Calculated properties

crystal; case; theory; remark; core-level Zn 2p binding-energy shift (relative to its element's mean in the defect-free film) [eV]
InGaZnO4 with an amorphous structure; "Zn atom (neighbours O at 1.98, 2.00 and 2.00 Å; H at 1.66 Å; nearest metal Zn at 2.66 Å; 1.66 Å from the defect) at an O vacancy holding two H (charge +2; as one H on metal and a hydroxyl; the missing O was bonded to 1 Ga and 3 Zn; nearest metals Zn at 1.8 Å, Zn at 1.9 Å, Zn at 2.7 Å, Ga at 3.1 Å and In at 3.4 Å)"; HSE06 ΔSCF on r2SCAN geometries; "not checked against measurements; a learned potential made the glass; without the cell's charged background, about 0.2 eV higher per unit of positive charge"; 0.45